Simulation summary

Within r2SCAN ΔSCF on r2SCAN+rVV10 geometries, a surface Al atom (bonded to 6 Ni and 3 Al, and to Cl of the adsorbate; 0.2 Å above the adsorbate-free surface's top heavy atom; one of 4 alike) beside reacted SnCl4 (split into Cl3Sn (on Al and Ni) and Cl (on Al and Ni)) on bare (110) face of NiAl (surface coverage 1.08 nm⁻²) (remark: its lab check passed, but had no case like this; other products may be lower) is found to have an Al 2p3/2 core-level shift with respect to the substrate line of 0.38 eV, an Al 2p3/2 XPS shift due to initial-state effects, measured from the substrate's own peak of 0.46 eV and a final-state contribution to the Al 2p3/2 core-level shift relative to the substrate peak of -0.08 eV. Within a collision-limit estimate on PBE0-D3(BJ), the gas-phase reaction GeH3I → GeH2I + H (remark: not checked against measurements) is found to have a log10 of an upper bound on the high-pressure rate constant in s⁻¹ at 200 °C of -18.7, a log10 of an upper bound on the high-pressure rate constant in s⁻¹ at 300 °C of -12.4 and a log10 of an upper bound on the high-pressure rate constant in s⁻¹ at 400 °C of -8.0. Within r²SCAN, a Zn atom (bonded to 4 O; to 5 O without the defect; 2.61 Å from the defect) at an O vacancy holding one H (charge -1; as H on metal; the missing O was bonded to 2 Ga and 1 Zn; nearest metals Ga at 2.0 Å, Ga at 2.2 Å, In at 2.6 Å, Zn at 2.6 Å and Ga at 3.3 Å) in reduced-density amorphous InGaZnO4 (ρ = 5.24 g cm⁻³) (remark: not checked against measurements; a learned potential made the glass; it may ionize in a larger cell; metals trap two of the electrons, and in HSE06 such forms are almost never as stable as charge +1; without the cell's charged background, about 0.2 eV higher per unit of positive charge; with the core hole its sign may differ) is found to have an initial-state Zn 1s core-level binding energy shift relative to the Zn average in the defect-free film of 0.39 eV and a Zn 1s binding energy shift without final-state effects, relative to the same atom in the absence of the defect of 0.19 eV. Within r2SCAN+rVV10 on rescaled rev-vdW-DF2 geometries, a single Ru dopant replacing a host atom 3.9 Å under the Pd(100) surface (remark: the same calculation in rev-vdW-DF2 missed its lab check on pure metals) is found to have a formation energy of substitutional Ru on the Pd site (referenced to the elemental solids) of 0.48 eV. Within transition-state theory on r2SCAN+rVV10 (no better than guessing on published processes), the initial uptake of dichlorobis(cyclopentadienyl)hafnium after the inhibitor acetylacetone (enol) (100 Pa; a full layer wherever it stays) on clean ruthenium (0001) versus OH-terminated amorphous HfO2 (6.7 OH/nm²) (10 Pa precursor partial pressure) (remark: this method missed its lab check on sticking probabilities; first steps on ideal surfaces, not a film's selectivity; one patch of a glass that a learned potential made; this approach missed its lab check on selectivity; uptake on HfO2 is rough; uptake on Ru(0001) is rough) is found to have a lg of the substrate-to-substrate uptake rate ratio, Ru(0001) divided by HfO2, T = 150 °C of 16.5 and a lg of the substrate-to-substrate uptake rate ratio, Ru(0001) divided by HfO2, T = 250 °C of 12.9. F-43m InAs containing 5.6×10²⁰ cm⁻³ of Si_In defects (3.12% of In sites) (without spin-orbit coupling, r2SCAN+rVV10 cell size and shape kept as before doping, periodically spaced neutral dopants) was studied in HSE06 on r2SCAN geometries (remark: not checked against measurements), where its band velocity at the Fermi surface normalized to the undoped band's (corrected for the dopant array's band folding) equals 0.97, its unfolded spectral weight at the Fermi level equals 81 %, its site-projected band weight on Si (Fermi surface) equals 2.8 % and its contribution of the replaced host atom to the band at the Fermi surface before doping equals 1.9 %. Within rev-vdW-DF2//r2SCAN+rVV10, bis(2,4-dimethylpentadienyl)ruthenium adsorbed on a full inhibitor layer of aniline (bound by aniline → C6H6N* + ½ H2; 1.9 per nm²), less one molecule per cell, on bare ruthenium(0001) (A = 1.57 nm² per cell) (remark: not checked against measurements) is found to have an energy of molecular adsorption, with negative values meaning bound of -2.02 eV. A C atom (in C4H12HfN2; bonded to 3 H and N; C-N 1.47 Å; one of 3 alike) of the adsorbed product of the step Hf(NMe2)3* → Hf(NMe2)2* + NMe2* (earlier: Hf(NMe2)4 dissociates at its bond to NMe2) on bare wurtzite ZnO(10-10) (coverage 0.75 per nm²) was studied in HSE06 ΔSCF on r2SCAN+rVV10 geometries (remark: not checked against measurements; the product may have lower forms), where its C 1s BE shift from C attached to 3 H and one N in TDMAHf vapor equals -0.31 eV. Within optB88-vdW//rev-vdW-DF2, the reaction SiI2OCH(CH3)2* → SiIOCH(CH3)2* + I* on Si-terminated C54-TiSi2(111) (remark: not checked against measurements) is found to have a reaction energy with each species adsorbed separately of 0.02 eV. An O atom (bonded to 3 In and 1 Ga; 2.72 Å from the defect) at interstitial H (charge -1; as H on metal; nearest metals In at 1.7 Å, Ga at 2.3 Å, In at 3.0 Å, Ga at 3.2 Å and Ga at 3.2 Å) in a-InGaO (In:Ga = 3:1) was studied in HSE06 on r2SCAN geometries (remark: such values missed their lab check; a learned potential made the glass; the structure isn't a minimum in HSE06; usually not the lowest form at this charge; includes a lasting rearrangement of the glass), where its ¹⁷O C_Q equals -2.37 MHz. Within scalar-relativistic ωB97M-V, the helium–rhodium neutral-atom pair in isolation (pair energy minus the sum of the isolated-atom energies, lowest state found) (remark: not checked against measurements) is found to have an interatomic potential at 2.2 Å of -0.063 eV, an interatomic potential at 2.4 Å of -0.012 eV, an interatomic potential at 2.6 Å of -0.027 eV and an interatomic potential at 2.8 Å of -0.018 eV. Within r²SCAN, the (110) surface plane of TiC (titanium carbide) in Fm-3m, #225 (15.3 Å slab cut with a step profile, in-plane cell lengths 4.33 and 6.12 Å, Ti lying 0.05 Å inward of the outermost atom) is found to have a Bader charge of 1.69 e and a shortest titanium-carbon distance of 1.984 Å. Within PBEsol on r2SCAN geometries, Al on Zr's site (3.4 Å into the monoclinic ZrO2(010) from the electrode's outer plane; nearest its centre are Al at 0.0 Å, O at 1.7 Å and O at 1.8 Å) in a stack of monoclinic ZrO2(010) between TiN(001) electrodes with 5.5 more O per nm² (remark: atoms' shifts narrowly missed their lab check; one small model of the interface; includes a wider rearrangement of the stack; atoms move off their sites) is found to have a defect-induced initial-state O 1s binding-energy shift for one atom 3.4 Å from the defect center (3rd highest value among 3 site types at that distance) of -0.32 eV, a defect-induced initial-state O 1s binding-energy shift for one atom 3.4 Å from the defect center (2nd highest value among 3 site types at that distance) of -0.06 eV, a change in O 1s binding energy on introducing the defect (initial-state model, single-atom value, highest among 3 kinds of site 3.4 Å from the defect centre) of 0.00 eV and a Ti 2p ΔBE due to the defect (initial state, single atom, r = 3.5 Å from the defect centre) of 0.05 eV. anion fragmentation (SiH2(NiPr2)⁻ → SiH2 + NiPr2⁻, gas phase) was studied in ωB97M-V//ωB97X-D3(BJ) (remark: not checked against measurements), where its energy change on dissociation at 0 K equals 3.24 eV. Within harmonic transition-state theory on rev-vdW-DF2, the reaction W(CH3)* → W(CH2)* + H* on Si-terminated tetragonal WSi2(112) (remark: this method missed its lab check on barriers; the barrier may be too low, as DFT didn't follow the whole path) is found to have a log10(k1/s⁻¹), forward step, T = 200 °C of 4.7, a log10(k1/s⁻¹), forward step, T = 300 °C of 5.9, a log10(k1/s⁻¹), forward step, T = 400 °C of 6.8 and a log10 of the reverse rate constant in s⁻¹ at 300 °C, per site at unit coverages of 6.6. an isolated pair of neutral Ca and Ni atoms (lowest electronic state found, spin-unrestricted) was studied in scalar-relativistic LDA (remark: unlike r2SCAN's), where its N↑ − N↓ at 0.4 Å separation equals 0.00.